[PBEsol ΔSCF on r2SCAN+rVV10 geometries] F-terminated amorphous HfO₂ (6.7 F nm⁻²), C atom (bonded to 3 H and C) of intact adsorbed EtSH, adsorbate coverage of 0.84 per nm² (remark: not checked against measurements; one small patch, and a learned potential made the glass; the surface is metastable, as it has a lower form): C 1s ΔBE vs. C bonded to 3 H and C in EtSH gas = -0.33 eV
[r2SCAN ΔSCF on r2SCAN+rVV10 geometries] Si₃N₄(0001) (β phase, NH₂: 6.0 nm⁻², NH: 6.0 nm⁻²), C atom (in a molecule with no bond to the surface; bonded to N and 2 C; C-N 1.35 Å, C-C 1.39 to 1.41 Å) of intact adsorbed benzotriazole, adsorbate coverage of 0.67 per nm² (remark: not checked against measurements): core-level C 1s binding-energy shift (relative to C bonded to N and 2 C in gaseous benzotriazole, 1.36, 1.39 and 1.41 Å from its heavy neighbours) = -1.77 eV, initial-state part of the C 1s shift (relative to C bonded to N and 2 C in gaseous benzotriazole, 1.36, 1.39 and 1.41 Å from its heavy neighbours) = -0.87 eV, final-state (screening) part of the C 1s shift (relative to C bonded to N and 2 C in gaseous benzotriazole, 1.36, 1.39 and 1.41 Å from its heavy neighbours) = -0.90 eV